DFT results

We ran r2SCAN+rVV10 on the reaction B-O + H2S → B-SH + H-O of one molecule with one B-O bond in borophosphosilicate glass with three B and two P to 14 Si (modelled as Si28B6P4O75) (at one 1.37 Å bond picked for a low transition state, with the attacked B bonded to 3 O, and the leaving O to 1 B and 1 Si at an angle of 127° to the bond, at the transition state) (remark: the glass is a bond-switching model) and found that its Bader charge on the attacked B atom is 2.30 e, its Bader charge q(O) of the leaving atom is -1.52 e, its partial charge (Bader) on the molecule's S is -0.38 e and its Bader effective charge of the H atom that undergoes transfer is 0.46 e.
We ran r2SCAN+rVV10 on the reaction B-C + CH3OH → B-OCH3 + H-C of one molecule with one B-C bond in amorphous SiBCN containing 8 atomic percent hydrogen (modeled as Si$_{28}$B$_{24}$N$_{54}$C$_{8}$H$_{10}$) (at one 1.6 Å bond picked as typical, with the attacked B bonded to 2 N and 1 C, and the leaving C to 2 B and 2 Si at angles of 92°, 118° and 121° to the bond, at the transition state) (remark: the glass is a bond-switching model) and found that its Bader charge on the attacked B atom is 2.23 e, its Bader charge q(C) of the leaving atom is -2.43 e, its partial charge (Bader) on the molecule's O is -1.33 e and its Bader effective charge of the H atom that undergoes transfer is 0.45 e.